First-principles data

formula & space group & case & method & remark & result \\
\hline
Rb$_{2}$TiF$_{6}$ & P6$_{3}$mc & hole carriers & r2SCAN+SOC & The holes are so heavy that they may hop rather than move in bands, which the calculation assumes & S (600 K, doping 1e+18 cm⁻³) 914 uV/K; S (600 K, doping 1e+19 cm⁻³) 716 uV/K; S (600 K, doping 1e+20 cm⁻³) 517 uV/K; S (600 K, doping 1e+21 cm⁻³) 318 uV/K \\
GaAl$_{2}$P$_{3}$ & Cc & hole carriers & r2SCAN+SOC & - & S (600 K, doping 1e+18 cm⁻³) 666 uV/K; S (600 K, doping 1e+19 cm⁻³) 468 uV/K; S (600 K, doping 1e+20 cm⁻³) 274 uV/K; S (600 K, doping 1e+21 cm⁻³) 105 uV/K \\
Ba$_{3}$Sr$_{2}$CaTe$_{6}$ & C2/m & conduction electrons & r2SCAN+SOC & - & S (600 K, doping 1e+18 cm⁻³) -577 uV/K; S (600 K, doping 1e+19 cm⁻³) -380 uV/K; S (600 K, doping 1e+20 cm⁻³) -191 uV/K; S (600 K, doping 1e+21 cm⁻³) -57 uV/K \\
SrMg$_{2}$P$_{2}$ & P-3m1 & conduction electrons & HSE06+SOC & - & S (600 K, doping 1e+18 cm⁻³) -615 uV/K; S (600 K, doping 1e+19 cm⁻³) -417 uV/K; S (600 K, doping 1e+20 cm⁻³) -225 uV/K; S (600 K, doping 1e+21 cm⁻³) -70 uV/K \\
SrGe6N8 & Imm2 & electrons & HSE06+SOC & - & S (600 K, doping 1e+18 cm⁻³) -643 uV/K; S (600 K, doping 1e+19 cm⁻³) -445 uV/K; S (600 K, doping 1e+20 cm⁻³) -252 uV/K; S (600 K, doping 1e+21 cm⁻³) -99 uV/K \\
ilmenite-type CuVO$_{3}$ & R-3 & hole carriers & HSE06+SOC & - & S (600 K, doping 1e+18 cm⁻³) 874 uV/K; S (600 K, doping 1e+19 cm⁻³) 676 uV/K; S (600 K, doping 1e+20 cm⁻³) 478 uV/K; S (600 K, doping 1e+21 cm⁻³) 278 uV/K \\
MgHfNi2Bi2 & I-42d & holes & r2SCAN+SOC & The undoped crystal's own electrons and holes change the coefficient by 10 μV/K or more up to 10¹⁸ per cm³ at 300 K, up to 10¹⁹ at 600 K and up to 10²⁰ at 900 K, and the second set's often at heavier doping and lower temperature too. Those values hang on the gap, and on giving electrons and holes the same relaxation time. HSE06 gives these bands a gap of 0.26 eV & S (600 K, doping 1e+18 cm⁻³) 48 uV/K; S (600 K, doping 1e+19 cm⁻³) 140 uV/K; S (600 K, doping 1e+20 cm⁻³) 146 uV/K; S (600 K, doping 1e+21 cm⁻³) 70 uV/K \\
BiP$_{3}$O$_{9}$ & C222$_{1}$ & hole carriers & r2SCAN+SOC & The holes are so heavy that they may hop rather than move in bands, which the calculation assumes & S (600 K, doping 1e+18 cm⁻³) 831 uV/K; S (600 K, doping 1e+19 cm⁻³) 633 uV/K; S (600 K, doping 1e+20 cm⁻³) 434 uV/K; S (600 K, doping 1e+21 cm⁻³) 231 uV/K \\
CuBeGaSe$_{3}$ & Cm & conduction electrons & HSE06+SOC & - & S (600 K, doping 1e+18 cm⁻³) -428 uV/K; S (600 K, doping 1e+19 cm⁻³) -251 uV/K; S (600 K, doping 1e+20 cm⁻³) -133 uV/K \\
Ba$_{3}$Te$_{4}$O$_{11}$ & P-1 & conduction electrons & HSE06+SOC & - & S (600 K, doping 1e+18 cm⁻³) -668 uV/K; S (600 K, doping 1e+19 cm⁻³) -469 uV/K; S (600 K, doping 1e+20 cm⁻³) -271 uV/K; S (600 K, doping 1e+21 cm⁻³) -65 uV/K \\
Na2BeF4 & P21/c & electrons & HSE06+SOC & - & S (600 K, doping 1e+18 cm⁻³) -522 uV/K; S (600 K, doping 1e+19 cm⁻³) -326 uV/K; S (600 K, doping 1e+20 cm⁻³) -145 uV/K \\
AlN & R3m & electrons & r2SCAN+SOC & - & S (600 K, doping 1e+18 cm⁻³) -583 uV/K; S (600 K, doping 1e+19 cm⁻³) -386 uV/K; S (600 K, doping 1e+20 cm⁻³) -197 uV/K; S (600 K, doping 1e+21 cm⁻³) -57 uV/K \\
ScGaO$_{3}$ & C2/c & conduction electrons & HSE06+SOC & - & S (600 K, doping 1e+18 cm⁻³) -493 uV/K; S (600 K, doping 1e+19 cm⁻³) -298 uV/K; S (600 K, doping 1e+20 cm⁻³) -126 uV/K; S (600 K, doping 1e+21 cm⁻³) -47 uV/K \\
Na$_{8}$CeSi$_{6}$O$_{18}$ & R-3m & hole carriers & HSE06+SOC & The holes are so heavy that they may hop rather than move in bands, which the calculation assumes & S (600 K, doping 1e+18 cm⁻³) 817 uV/K; S (600 K, doping 1e+19 cm⁻³) 619 uV/K; S (600 K, doping 1e+20 cm⁻³) 421 uV/K; S (600 K, doping 1e+21 cm⁻³) 225 uV/K \\
Al(OH)$_{2}$Br·2H$_{2}$O & C2/c & hole carriers & r2SCAN+SOC & The holes are so heavy that they may hop rather than move in bands, which the calculation assumes & S (600 K, doping 1e+18 cm⁻³) 828 uV/K; S (600 K, doping 1e+19 cm⁻³) 630 uV/K; S (600 K, doping 1e+20 cm⁻³) 432 uV/K; S (600 K, doping 1e+21 cm⁻³) 235 uV/K \\
BaZnOS & Cmcm & hole carriers & HSE06+SOC & - & S (600 K, doping 1e+18 cm⁻³) 583 uV/K; S (600 K, doping 1e+19 cm⁻³) 386 uV/K; S (600 K, doping 1e+20 cm⁻³) 198 uV/K; S (600 K, doping 1e+21 cm⁻³) 74 uV/K \\
LiTiO(PO4) & Pnma & electrons & HSE06+SOC & The electrons are so heavy that they may hop rather than move in bands, which the calculation assumes & S (600 K, doping 1e+18 cm⁻³) -857 uV/K; S (600 K, doping 1e+19 cm⁻³) -659 uV/K; S (600 K, doping 1e+20 cm⁻³) -460 uV/K; S (600 K, doping 1e+21 cm⁻³) -263 uV/K \\
YAlTeO$_{6}$ & P-31c & hole carriers & r2SCAN+SOC & - & S (600 K, doping 1e+18 cm⁻³) 854 uV/K; S (600 K, doping 1e+19 cm⁻³) 655 uV/K; S (600 K, doping 1e+20 cm⁻³) 457 uV/K; S (600 K, doping 1e+21 cm⁻³) 262 uV/K \\
Ba$_{3}$WO$_{6}$ & C2/m & hole carriers & HSE06+SOC & - & S (600 K, doping 1e+18 cm⁻³) 695 uV/K; S (600 K, doping 1e+19 cm⁻³) 497 uV/K; S (600 K, doping 1e+20 cm⁻³) 304 uV/K; S (600 K, doping 1e+21 cm⁻³) 147 uV/K \\
ScSeS & P-1 & conduction electrons & r2SCAN+SOC & The undoped crystal's own electrons and holes change the coefficient by 10 μV/K or more up to 10¹⁸ per cm³ at 900 K, and the second set's often at heavier doping and lower temperature too. Those values hang on the gap, and on giving electrons and holes the same relaxation time. r2SCAN usually makes a gap too narrow. HSE06 gives these bands a gap of 1.94 eV & S (600 K, doping 1e+18 cm⁻³) -703 uV/K; S (600 K, doping 1e+19 cm⁻³) -505 uV/K; S (600 K, doping 1e+20 cm⁻³) -307 uV/K; S (600 K, doping 1e+21 cm⁻³) -108 uV/K \\
Sn2SeS & Pmn21 & electrons & r2SCAN+SOC & The undoped crystal's own electrons and holes change the coefficient by 10 μV/K or more up to 10¹⁸ per cm³ at 900 K, and the second set's often at heavier doping and lower temperature too. Those values hang on the gap, and on giving electrons and holes the same relaxation time. r2SCAN usually makes a gap too narrow. HSE06 gives these bands a gap of 1.01 eV & S (600 K, doping 1e+18 cm⁻³) -499 uV/K; S (600 K, doping 1e+19 cm⁻³) -307 uV/K; S (600 K, doping 1e+20 cm⁻³) -163 uV/K; S (600 K, doping 1e+21 cm⁻³) -76 uV/K \\
C6H4Ag2N4 & P21/c & electrons & HSE06+SOC & - & S (600 K, doping 1e+18 cm⁻³) -651 uV/K; S (600 K, doping 1e+19 cm⁻³) -452 uV/K; S (600 K, doping 1e+20 cm⁻³) -254 uV/K; S (600 K, doping 1e+21 cm⁻³) -69 uV/K \\
ScSbSe$_{3}$ & R3m & hole carriers & HSE06+SOC & - & S (600 K, doping 1e+18 cm⁻³) 525 uV/K; S (600 K, doping 1e+19 cm⁻³) 329 uV/K; S (600 K, doping 1e+20 cm⁻³) 152 uV/K; S (600 K, doping 1e+21 cm⁻³) 38 uV/K \\
LiCaGaF6 & P-31c & electrons & HSE06+SOC & - & S (600 K, doping 1e+18 cm⁻³) -516 uV/K; S (600 K, doping 1e+19 cm⁻³) -320 uV/K; S (600 K, doping 1e+20 cm⁻³) -143 uV/K \\
RbTmS$_{2}$ & R-3m & conduction electrons & HSE06 & - & S (600 K, doping 1e+18 cm⁻³) -615 uV/K; S (600 K, doping 1e+19 cm⁻³) -417 uV/K; S (600 K, doping 1e+20 cm⁻³) -226 uV/K; S (600 K, doping 1e+21 cm⁻³) -77 uV/K \\
ScGaAl$_{2}$O$_{6}$ & C2/c & conduction electrons & HSE06+SOC & - & S (600 K, doping 1e+18 cm⁻³) -475 uV/K; S (600 K, doping 1e+19 cm⁻³) -281 uV/K; S (600 K, doping 1e+20 cm⁻³) -117 uV/K; S (600 K, doping 1e+21 cm⁻³) -56 uV/K \\
cubic antiperovskite Ba$_{3}$SnO & - & conduction electrons & r2SCAN+SOC & The undoped crystal's own electrons and holes change the coefficient by 10 μV/K or more up to 10¹⁹ per cm³ at 300 K, up to 10²⁰ at 600 K and up to 10²⁰ at 900 K, and the second set's often at heavier doping and lower temperature too. Those values, of which some even have their sign reversed, hang on the overlap, and on giving electrons and holes the same relaxation time. r2SCAN can close a real gap. HSE06 gives these bands a gap of 0.04 eV & S (600 K, doping 1e+18 cm⁻³) 30 uV/K; S (600 K, doping 1e+19 cm⁻³) 9 uV/K; S (600 K, doping 1e+20 cm⁻³) -100 uV/K; S (600 K, doping 1e+21 cm⁻³) -79 uV/K \\
thortveitite-type Sc$_{2}$Si$_{2}$O$_{7}$ & - & hole carriers & r2SCAN+SOC & - & S (600 K, doping 1e+18 cm⁻³) 814 uV/K; S (600 K, doping 1e+19 cm⁻³) 616 uV/K; S (600 K, doping 1e+20 cm⁻³) 418 uV/K; S (600 K, doping 1e+21 cm⁻³) 228 uV/K \\
Zn$_{3}$TeS$_{2}$ & Cc & conduction electrons & HSE06+SOC & - & S (600 K, doping 1e+18 cm⁻³) -358 uV/K; S (600 K, doping 1e+19 cm⁻³) -174 uV/K; S (600 K, doping 1e+20 cm⁻³) -53 uV/K \\
Ca$_{6}$HfS$_{8}$ & Fm-3m & conduction electrons & r2SCAN+SOC & - & S (600 K, doping 1e+18 cm⁻³) -626 uV/K; S (600 K, doping 1e+19 cm⁻³) -429 uV/K; S (600 K, doping 1e+20 cm⁻³) -239 uV/K; S (600 K, doping 1e+21 cm⁻³) -89 uV/K \\
CaZn2F6 & C2/m & holes & r2SCAN+SOC & - & S (600 K, doping 1e+18 cm⁻³) 829 uV/K; S (600 K, doping 1e+19 cm⁻³) 631 uV/K; S (600 K, doping 1e+20 cm⁻³) 433 uV/K; S (600 K, doping 1e+21 cm⁻³) 237 uV/K \\
AuRhS$_{2}$ & R-3m & conduction electrons & HSE06+SOC & - & S (600 K, doping 1e+18 cm⁻³) -623 uV/K; S (600 K, doping 1e+19 cm⁻³) -426 uV/K; S (600 K, doping 1e+20 cm⁻³) -234 uV/K; S (600 K, doping 1e+21 cm⁻³) -87 uV/K \\